{"compound": "tetragonal Ag15InSn4", "space_group": "P4/mmm", "system": "neutral Sn vacancy (site 1 of 2), 40-atom simulation cell, with respect to the elemental phases", "method": "GGA-PBEsol", "energy of formation [eV]": 0.94}
{"compound": "cubic Bi3Yb4", "space_group": "I-43d", "system": "neutral Yb on the Bi site, supercell size: 28 atoms", "method": "GGA-PBEsol", "remark": "doubtful", "density of electronic states g(E) within roughly 0.4 eV on either side of the Fermi level [states/eV per atom]": 8.665}
{"compound": "orthorhombic B2V3", "space_group": "Cmcm", "method": "GGA-PBEsol", "enthalpy of formation [eV/atom]": -0.41, "expt.": "B2V3 (P4/mbm): formation enthalpy -0.62965 eV/atom (298 K)"}
{"compound": "rhombohedral CZr2", "space_group": "R-3m", "system": "(11-20) face, 6.6 Å thick film", "method": "MS0", "density of electronic states g(E) within roughly 0.2 eV on either side of the Fermi level [states/eV per atom]": 0.893}
{"compound": "hexagonal Al3La3Si2Zn", "space_group": "P-62m", "method": "GGA-PBEsol", "density of electronic states g(E) within roughly 0.2 eV on either side of the Fermi level [states/eV per atom]": 0.380, "Hill shear modulus [GPa]": 39.32, "Hill Young's modulus EH [GPa]": 100.6, "single-crystal elastic constant C11 [GPa]": 104.9, "single-crystal elastic constant C12 [GPa]": 57.39, "single-crystal elastic constant C13 [GPa]": 58.26}
{"compound": "orthorhombic ordered Ga0.2Al0.8P0.2Sb0.8", "space_group": "Imm2", "system": "(100) face, 6.4 Å thick film", "method": "r2SCAN meta-GGA", "E_vac − E_VBM [eV]": 5.26}
{"compound": "rhombohedral I3InSn", "space_group": "R-3", "method": "HLE17", "calculated width of the largest electronic gap close to EF [eV]": 2.267, "calculated energy gap between occupied and unoccupied states [eV]": 2.267}
{"compound": "tetragonal Ba5GaZn4", "space_group": "P4/mmm", "system": "(110) face, 11.3 Å thick film", "method": "GGA-PBEsol", "density of electronic states g(E) within roughly 0.2 eV on either side of the Fermi level [states/eV per atom]": 0.850}
{"compound": "rhombohedral O6RuScSr2", "space_group": "R-3", "system": "F incorporated on the O sublattice, substituted fraction x = 1/18", "method": "r2SCAN+rVV10", "remark": "not the ground state; doubtful: it includes the strain energy of another functional's geometry", "substitutional energy [eV]": -1.26}
{"compound": "monoclinic Cd2SSe5Zn4", "space_group": "Cm", "method": "r2SCAN meta-GGA", "enthalpy of formation [eV/atom]": -0.81}
{"compound": "TiNiPt2Al2", "space_group": "Pm", "method": "MACE-MPA-0 (machine-learned potential)", "average volume per atom [Å^3/atom]": 14.4}
{"compound": "Mo2Ir3B5", "space_group": "Imm2", "system": "neutral C interstitial, 50-atom cell, from the pure elements", "method": "GGA-PBEsol", "energy of formation [eV]": 3.21}